First-principles data

GaP in No. 166, point defect V_Ga[0], in the phosphorus-rich limit, using a cell of 28 atoms; SevenNet-0 (machine-learned potential); E_form 1.04 eV
Ga₇LaZn₅ in No. 5, point defect Oᵢ[0], 26-atom host supercell, chemical potentials taken from the elemental phases; vdW-DF2 (remark: doubtful: it includes the strain energy of another functional's geometry); E_form -2.04 eV
O₂SnZn in No. 2, point defect Snᵢ[0], 32-atom host supercell, chemical potentials taken from the elemental phases; PET-OMAD-S (machine-learned potential); E_form 2.10 eV
PdSi3P4 in I-42m, neutral P-on-Si antisite (site 1 of 2), 32-atom cell, from the pure elements; rSCAN (remark: doubtful: it includes the strain energy of another functional's geometry); E_form 1.57 eV
Mo₂Se₈VW in No. 25, point defect Vac_Se[0] (next to 1 Mo and 2 V), 24-atom host supercell, chemical potentials taken from the elemental phases; hybrid DFT (HSE06) (remark: doubtful: it includes the strain energy of another functional's geometry); E_form 1.59 eV
Co₇V in No. 187, point defect Vac_Co[0] (site 1 of 3), in the vanadium-rich limit, using a cell of 24 atoms; PET-OMat-S (machine-learned potential); E_form 2.07 eV
Ba₈Pt₅ in No. 38, point defect V_Ba[0] (9-fold site), in the platinum-rich limit, using a cell of 26 atoms; hybrid DFT (HSE06) (remark: doubtful: it includes the strain energy of another functional's geometry); E_form 0.24 eV
Y3CoAl3Sn2 in P31m, neutral Co-on-Y antisite, 27-atom cell, from the pure elements; PET-OMat-S (machine-learned potential); E_form 3.27 eV